First-principles data

formula  system  method  remark  C$_Q$(²³Na) [MHz]  net unpaired spin inside the atomic Voronoi polyhedron [electrons]
ZnO  Na$_{Zn}$–Na$_{Zn}$ center, charge -1, spin 1/2, about Cs symmetry, nucleus: Na with 4 O at 2.14 to 2.27 Å, part of the defect, 2.27 Å from the atom with the most spin  PBEsol on HSE06 geometries  another electronic state than HSE06's  2.73  0.000